DFT results

1. Nb8AlGaGe2 (P422): HSE06 electronic density of states near the Fermi level (within about 0.4 eV) 0.537 states/eV per atom
2. Cu3In2GaTe6 (Cm): r2SCAN electronic density of states near the Fermi level (within about 0.4 eV) 0.138 states/eV per atom, Voigt–Reuss–Hill shear modulus 20.23 GPa, E_VRH 53.29 GPa, largest normal-mode wavenumber at the simulation cell's Brillouin-zone center 223.5 cm^-1, alloy formation enthalpy from the R3m parent compounds CuGaTe2 and CuInTe2 0.349 meV atom⁻¹, VRH Poisson's ratio 0.317